Simulation summary

crystal & space group & system & method & computed band gap [eV] & experiment \\
\hline
Sb2Te3 & R-3c & -2% uniaxial strain along [1-100] & r²SCANh & 1.04 & Sb2Te3 (phase not stated): band gap 0.3 eV (approximate value, p-type) \\
SiP2 & #205 & in the GeP2 lattice & HSEsol & 0.00 & unstrained SiP2 (phase not stated): band gap 2.0 eV \\
SnS2 & #166 & biaxially strained by +1.5% in the (10-10) plane, cell otherwise fixed & vdW-DF & 1.31 & SnS2 (P-3m1): band gap 2.22 eV (single crystal, n-type, grown by chlorine vapor transport) \\
Sr2MnBr6 & #148 & in the Ca2MnBr6 lattice & HSE06 hybrid DFT & 4.78 & - \\
Hf2Mn2Zn & #71 & - & vdW-DF-C09 & 0.00 & - \\
NaSrTiNbO6 & #216 & - & DFT-LDA & 1.69 & - \\
tetragonal BaTiO3 & - & ε_[110] = -1.2%, uniaxial & GW (G0W0 from PBE) & 3.37 & unstrained BaTiO3 (P4mm): band gap 3.1 eV (bulk) \\
CaPdP & #194 & biaxial ε∥ = -2%, (10-10) plane & r2SCAN meta-GGA & 0.00 & - \\
La2GaAl4Si & #38 & - & r2SCAN meta-GGA & 0.00 & - \\
Cs2NaScCl6 double perovskite & - & - & rSCAN & 4.39 & - \\
CTe2 & #64 & P = 0.5 GPa & r²SCAN+D3(BJ) & 0.43 & - \\
Cd2SiO4 & Pbam & - & r2SCAN meta-GGA & 1.60 & - \\
Hf2TiSiO8 & Cmm2 & -2% biaxial strain in the (001) plane & HSE06 hybrid DFT & 3.84 & - \\
Fe2CrCSn & P4/mmm & -2% biaxial strain in the (001) plane & HSE06 hybrid DFT & 0.00 & - \\
Ti2Ni & #140 & - & SCAN & 0.00 & - \\
C8H2F4Se4 & #12 & P = 4.5 GPa & HSE06+D3 & 2.17 & - \\